First-principles data

Calculations on a nitrogen-on-sulfur substitution in ordered ZnSe₀.₂₅S₀.₇₅ (P4̄3m) (ordered alloy) with DFT-r2SCAN yield a Bader charge of the N atom (defect charge 0) of -1.36 e and a Bader charge of the N atom (defect charge -1) of -1.49 e.